Calculated properties

- tetragonal (P42/nmc) ZrO2 with Al on 12.5% of the cation sites and compensating vacancies on 3.12% of the O sites, with the dopants clustered on neighbouring sites, stress-free, Zr28Al4O62 cell: r²SCAN+rVV10 CN_eff(Al) 4.7, mean Al bond length 1.849 angstrom, CN_eff(Zr) 6.5, mean Zr bond length 2.142 angstrom, CN_eff(O) 3.1, mean O bond length 2.090 angstrom